Simulation summary

Compound; Symmetry; System; Theory; Remark; Result
Au2 F6 Pd1; P1̄; -; r2SCAN+rVV10; -; "field gradient Vzz (Au) -19.1 ×10²¹ V/m²; field gradient's asymmetry (Au) 0.46; quadrupole coupling size (Au) 253 MHz; highest NQR line (Au) 131 MHz"
3R-molybdenum disulfide; -; Co at the Mo position, at the defect's most favorable μ limit; r2SCAN+rVV10 with HSE06 band edges; -; formation energy with Fermi level in mid gap 2.70 eV
Cs1 K2 O8 P2 Sc1; P3̄m1; absolute temperature 300 K; r2SCAN; -; "four phonon percent of heat carrying phonons scattering 18; tunnelling percent of conductivity 21"
ZnV₂O₆ (zinc metavanadate); Pbcn; native Zn interstitial, at the defect's most favorable μ limit; r2SCAN with HSE06 band edges; -; formation energy with Fermi level in mid gap 0.93 eV
Ge2 Pt1 Y1; Immm; free carriers (electrons); r2SCAN with spin–orbit coupling; The undoped crystal's own electrons and holes change the coefficient by 10 μV/K or more up to 10²¹ per cm³ at 300 K, up to 10²¹ at 600 K and up to 10²¹ at 900 K, and the second set's often at heavier doping and lower temperature too. Those values, of which some even have their sign reversed, hang on the overlap, and on giving electrons and holes the same relaxation time. HSE06 gives these bands no gap; "Seebeck coefficient at 300 K (doping 1e+18 per cm³) 2 μV/K; Seebeck coefficient at 300 K (doping 1e+19 per cm³) 2 μV/K; Seebeck coefficient at 300 K (doping 1e+20 per cm³) 2 μV/K"
Cs3CdBr5; I4/mcm; electrons; HSE06 with spin–orbit coupling; -; Seebeck coefficient at 900 K (doping 1e+21 per cm³) -22 μV/K
Au2 Mn1 Pd1; P4/mmm; -; r2SCAN with spin–orbit coupling; -; "orbital moments (spins along c, Mn) 0.008 μB; orbital moments (spins along c, Pd) 0.007 μB; orbital moments (spins along a, Mn) 0.005 μB"
amorphous Cu₆₀B₂₂W₁₈; -; -; r2SCAN; "a learned potential made the glass; the density missed its lab check"; "Young's modulus 124.857 GPa; mean coordination by solid-angle shells 11.660; mean bond length by solid-angle shells 2.506 Å"
Au1 Ca4 Sn8; Pmm2; 197Au Mössbauer resonance; r2SCAN; -; "quadrupole splitting (Au) -0.36 mm/s; field gradient Vzz (Au) -3.34 ×10²¹ V/m²; field gradient's asymmetry (Au) 0.26"
S4 Sb1 Tl3; P1̄; free carriers (electrons); HSE06 with spin–orbit coupling; -; highest power factor over relaxation time (with a coefficient of at least 100 microvolt per K, 300 K) 4.8 ×10¹⁰ W/(m K² s)
Ba1 Nb1 O6 Sb1; P3̄1c; W at the Nb position; r2SCAN with HSE06 band edges; -; "zero phonon line (hole capture at charge 0) 3.40 eV; relaxation energy (hole capture at charge 0) 0.63 eV; mean phonon energy (hole capture at charge 0) 70 meV; lower bound on the Huang Rhys factor (hole capture at charge 0) 9.1; classical barrier to nonradiative capture (hole capture at charge 0) 3.02 eV; emission peak if radiative (hole capture at charge 0) 2.77 eV"
P2 Pt1 Si3; P1; -; GW (G₀W₀@r2SCAN); -; calculated band gap with spin-orbit coupling 0.97 eV